Calculated properties

r2SCAN meta-GGA gives a Ga atom (bonded to 5 O; to 4 O without the defect; 2.53 Å from the defect) at an O vacancy with one H 4.1 Å away (charge -1; as H on metal; the missing O was bonded to 2 Ga and 1 Zn; the metals nearest to the vacant site are Zn at 1.3 Å, Ga at 1.4 Å, Ga at 2.5 Å, Ga at 3.3 Å and Ga at 3.7 Å) in amorphous GaZnO_x (Ga/Zn = 2/1) (remark: not checked against measurements; a learned potential made the glass; metals trap two of the electrons; includes a lasting rearrangement of the glass; without the cell's charged background, about 0.2 eV higher per unit of positive charge; with the core hole its sign may differ) a Ga 1s binding energy shift in the initial-state approximation, relative to the Ga mean in the pristine film of -0.53 eV and an initial-state gallium 1s core-electron binding energy minus that of the same atom without the defect of -0.49 eV.
PBEsol on r²SCAN geometries predicts that the recoil ejection of C from the surface of 4H-SiC(0001), with one OH on each top Si atom (T = 0 K, cell area A = 0.98 nm², outward recoil ⊥ surface, C bound to 4 substrate Si atoms, height −2.67 Å relative to the topmost atom) (remark: not checked against measurements) has a vertical dissociation energy for removing a neutral carbon atom at fixed geometry of 13.63 eV.